## VSrF₇ [#11]
PBE+U results
formation energy: -3.2 eV/atom

## Au₅Sb [#155], +1.6% (0001) biaxial strain
LAK results
computed band gap: 0.0 eV

## NbTi₃C₄ [#215]
PBE results
density of states within about 0.2 eV of the Fermi level: 0.400 states/eV per atom

## Ni2AgGe [Fm-3m]
MACE-MPA-0 (machine-learned potential) results
elastic constant C11: 138.8 GPa
elastic constant C12: 143.9 GPa
elastic constant C44: 2.90 GPa